Calculated properties

vacant Ge site near the interface between a SiO2 layer and the underlying Si0.5Ge0.5(001) held at the in-plane lattice constant of Si, 3.3 Å into the Si0.5Ge0.5 from interface 2, at a site bonded to 2 Ge + 2 Si / HSE06 (remark: one site in one model; a nearby site is lower; a lower state of another sort isn't counted; not converged with the cell's size; this method missed its lab check) / vertical transition level relative to the valence band maximum of Si0.5Ge0.5, q = 0 → -1 0.30 eV / E_rel (q: 0 → -1, after the vertical transition) 0.21 eV / vertical transition level relative to the valence band maximum of Si0.5Ge0.5, q = -1 → 0 -0.04 eV / E_rel (q: -1 → 0, after the vertical transition) 0.12 eV / mass-weighted displacement ΔQ between charge states 0 and -1 3.2 amu^½ Å